Calculated properties

MoN<sub>4</sub>TiV<sub>2</sub> in P3m1, W-for-Mo substitution (W<sub>Mo</sub>), substitution level 1/4 / r2SCAN / substitution energy: 0.12 eV
Cd4AsSe2I in I-42m, Cl substituting for Se, 1 in 8 / LDA (remark: doubtful: it includes the strain energy of another functional's geometry) / substitution energy: 0.26 eV
Cd<sub>4</sub>S<sub>4</sub>Se<sub>3</sub>Zn<sub>3</sub> in R3m, N-for-S substitution (NS) (site 3 of 4), substitution level 1/12 / MACE-MPA-0+D3(BJ) (machine-learned potential) / substitution energy: 2.78 eV
ordered YCu<sub>2</sub>Sn<sub>0.5</sub>Ge<sub>1.5</sub> in C222, Pt-for-Cu substitution (PtCu) (site 3 of 3), substitution level 1/12 / N12 (remark: doubtful: it includes the strain energy of another functional's geometry) / substitution energy: -0.90 eV
AuInZr in P6<sub>3</sub>mc, W-for-Zr substitution (WZr), substitution level 1/12 / r2SCAN / substitution energy: 3.81 eV
HNiOCl in Cm, Au substituting for Ni, 1 in 9 / PBEsol / substitution energy: 2.40 eV
In5Ga3PAs7 in Pmm2, Zn substituting for Ga (next to 3 As and 1 P), 1 in 6 / PBEsol / substitution energy: 0.60 eV
discandium carbide in P-3m1, Cd-for-Sc substitution (CdSc), substitution level 1/18 / r2SCAN / substitution energy: 1.35 eV
Zr2NbMo3N6 in P312, Hf substituting for Zr (site 1 of 2), 1 in 6 / TPSS (remark: doubtful: it includes the strain energy of another functional's geometry) / substitution energy: -0.08 eV
Ba<sub>4</sub>BiOSb in I4mm, S-for-Sb substitution (SSb), substitution level 1/5 / r²SCAN+D4 (remark: doubtful: it includes the strain energy of another functional's geometry) / substitution energy: -0.70 eV
AsBrS in P2<sub>1</sub>/m, Si-for-As substitution (SiAs), substitution level 1/8 / r²SCAN+D3(BJ)-ATM / substitution energy: -0.12 eV
GeSbV<sub>6</sub> in Pm-3, P-for-Sb substitution (P<sub>Sb</sub>), substitution level 1/4 / LDA (remark: doubtful: it includes the strain energy of another functional's geometry) / substitution energy: -1.97 eV
C<sub>2</sub>InSnY<sub>4</sub> in P-6m2, Ge-for-In substitution (GeIn), substitution level 1/4 / PBEsol (remark: doubtful) / substitution energy: -0.25 eV
3C-SiC in F-43m, Te substituting for Si, 1 in 16 / PET-OMat-S (machine-learned potential) / substitution energy: 5.59 eV
O<sub>8</sub>SiSn<sub>6</sub> in I-4m2, Se-for-Sn substitution (SeSn), substitution level 1/12 / OFR2 (remark: doubtful: it includes the strain energy of another functional's geometry) / substitution energy: 2.35 eV
TlMnAlF6 in P312, Cl substituting for F, 1 in 18 / r2SCAN / substitution energy: 2.22 eV
magnesium metasilicate in Imm2, S-for-O substitution (SO) (site 1 of 4), substitution level 1/18 / HSE06 (remark: doubtful: it includes the strain energy of another functional's geometry) / substitution energy: 5.62 eV
hafnium oxide in P4<sub>2</sub>/nmc, Te-for-Hf substitution (TeHf), substitution level 1/16 / r2SCAN / substitution energy: 9.42 eV
rhombohedral CuLaO<sub>3</sub>, Hf-for-Cu substitution (HfCu), substitution level 1/8 / r2SCAN (remark: doubtful) / substitution energy: -8.25 eV
Al<sub>12</sub>W in Im-3, vanadium-for-W substitution, substitution level 1/4 / HSE06 (remark: doubtful) / substitution energy: 0.08 eV
As<sub>3</sub>GaIn<sub>2</sub> in R3, Hf-for-In substitution (HfIn) (site 2 of 2), substitution level 1/8 / LDA (remark: doubtful: it includes the strain energy of another functional's geometry) / substitution energy: 0.48 eV
Mg<sub>3</sub>RuSc<sub>2</sub> in P4/mmm, Li-for-Mg substitution (LiMg) (next to 12 Mg), substitution level 1/27 / r²SCAN+rVV10 / substitution energy: -0.02 eV
AuS<sub>2</sub>Sb<sub>2</sub> in P-1, Cd-for-Au substitution (CdAu), substitution level 1/6 / LDA (remark: doubtful: it includes the strain energy of another functional's geometry) / substitution energy: 0.48 eV
gittinsite (CaO<sub>7</sub>Si<sub>2</sub>Zr), Ge-for-Si substitution (GeSi), substitution level 1/6 / PET-OMat-S (machine-learned potential) / substitution energy: 3.48 eV